First-principles data

RPBE//r2SCAN+rVV10 gives the reaction Hf* + F* + Hacnac(g) → Hf(acnac)* + HF(g) (acnac = 4-iminopent-2-en-2-olate) at a top Hf atom (originally bonded to 6 F; already out on the surface, 6.3 Å from its lattice site) on fluorinated monoclinic HfO2(-111), with 18.3 F per nm² (in a rebuilt form of the surface, 1.31 nm² cell) (remark: not checked against measurements; the surface has many rebuilt forms, and lower ones may exist; the surface is metastable, as it has a lower form) a reaction energy of the ligand's uptake of 0.92 eV.
rev-vdW-DF2//r2SCAN+rVV10 gives the reaction Ga(C2H5)2* + F* + C2H6(g) → Ga(C2H5)3* + HF(g) at a top Ga atom (originally bonded to 5 F) on GaF3(01-12) at its fivefold site (2.01 nm² cell) (remark: not checked against measurements; a state may be metastable) a reaction energy of the ligand's uptake of 1.55 eV.
ωB97M-V//r2SCAN+rVV10 predicts that the reaction Al* + F* + SiBr4(g) → AlBr* + SiFBr3(g) at a top Al atom (originally bonded to 3 F and 3 O) on fluorinated α-Al2O3(0001), with 10.2 F per nm² (in a rebuilt form of the surface, 1.37 nm² cell) (remark: not checked against measurements; the surface has many rebuilt forms, and lower ones may exist) has a reaction energy of the ligand's uptake of -0.60 eV.
ωB97M-V//r2SCAN+rVV10 gives the reaction Zr(C2H5)2* + F* + Zn(C2H5)2(g) → Zr(C2H5)3* + ZnF(C2H5)(g) at a top Zr atom (originally bonded to 6 F) on β-ZrF4(-111) slab (1.80 nm² supercell) (remark: not checked against measurements) a reaction energy of the ligand's uptake of 2.02 eV.
RPBE//r2SCAN+rVV10 predicts that the reaction Al* + F* + Htfac(g) → Al(tfac)* + HF(g) (tfac = trifluoroacetylacetonate) at a top Al atom (originally bonded to 5 F) on α-AlF3(01-12) at its fivefold site (1.92 nm² cell) (remark: not checked against measurements) has a reaction energy of the ligand's uptake of 0.13 eV.